First-principles data

crystal  case  method  remark  IR intensity per cell with the field normal to the surface [km/mol]
hydroxylated α-Al2O3(0001) surface with 15.3 bridging OH groups per nm²  band of the O-H stretch of hydrogen-bonded OH bonded to two Al (2 modes per cell) at the reacting site before the step O-H* + HfI4 → O-HfI3* + HI, slab model with a cell area of 1.4 nm²  rev-vdW-DF2  not checked against measurements  0.5
hydroxylated m-HfO2(-111) with 2.3 terminal and 2.3 bridging OH groups per nm²  band of the Si-N stretch of N bonded to two C, Hf and Si (mixed with the skeletal bend at N bonded to two C, Hf and Si; symmetric Si-C stretch of CH3 bonded to Si; one mode per cell) at the reacting site after the step O-H* + SiMe2(NMe2)2 → O-SiMe2(NMe2)* + HNMe2, slab model with a cell area of 1.3 nm²  r2SCAN+rVV10  not checked against measurements; the product may have lower forms  12